crystal, system, theory, remark, formation energy (charge +2) [eV]
V_O near the a-HfO2/a-InGaZn4O7 interface, "distance to interface 2 = 5.5 Å, in a-HfO2, Hf coordination number 4, EF − E_VBM(a-InGaZn4O7) = 0, μ from the O2 molecule", HSE06, one site in one model; a nearby site is lower; a lower state of another sort isn't counted; not converged with the cell's size; a lower structure may be missing; not checked against measurements, -1.84